r²SCAN predicts that AuHfN (space group R-3m) has a magnitude of C_Q(Hf) of 1475 MHz and a highest zero-field quadrupole resonance frequency of the Hf nuclei of 316 MHz.
r2SCAN with HSE06's shift gives non-crystalline Ge47In13Te40 (remark: a learned potential made the glass; this method failed a lab check: Tauc gap, between like materials) a calculated Tauc gap of 0.335 eV.
r2SCAN+U predicts that AuNi2AgO4 (space group #187) has a main component V_zz of the EFG tensor at Au of -26.3 ×10²¹ V/m², a (V_xx − V_yy)/V_zz at the Au site of 0.00, a magnitude of C_Q(Au) of 348 MHz and a highest zero-field quadrupole resonance frequency of the Au nuclei of 174 MHz.
r2SCAN+rVV10 gives BiTeCl/InSe bilayer an interface dipole of -0.001 eV.